Computed values

- MnCN2 [R-3m], O substituting for N, 1 in 16: DFT-r2SCAN substitution energy 0.19 eV
- Y3PSbAs [C2/m]: PET-OMAD-S (machine-learned potential) bulk modulus 75 GPa
- Ti2Mo6Al (1 1 0) [C2/m], 8.3 Å film: DFT (LDA) density of states within about 0.2 eV of the Fermi level 1.032 states/eV per atom
- Cs4BeAs2 [R-3m]: DFT (LDA) mean electronic relative permittivity 5.543, long-wavelength refractive index (mean over directions) 2.354